Calculated properties

PBE gives SbP5As6 (Cm) an average of the 5 shortest interatomic distances from the P site of 2.645 Å.